First-principles data

Compound, Space group, Case, Theory, Result
AuZn₅, "P6̄2m, hexagonal", -1.5% biaxial strain in the (0001) plane, BEEF-vdW, "near-Fermi-level density of states (DOS, window half-width ≈ 0.2 eV) 0.249 states/eV per atom; strain energy 1.956 meV/atom; average in-plane stress (tensile positive) -0.962 GPa"
Zn2InAl2, I4/mmm, -, HISS, "near-Fermi-level density of states (DOS, window half-width ≈ 0.2 eV) 0.228 states/eV per atom"